1. SrAu2O4(100) (I4_1/a) on top of aluminum nitride (10-10) (P6_3mc): r2SCAN+rVV10 with HSE06 band edges barrier height for holes going from the film to the substrate 0.413 eV, barrier height for electrons going from the substrate to the film -2.10 eV
2. Fm-3m Li2S(111) on P63/mmc MnTe(0001): r2SCAN+rVV10 with HSE06 band edges barrier height for holes going from the film to the substrate -0.104 eV, barrier height for electrons going from the substrate to the film 3.16 eV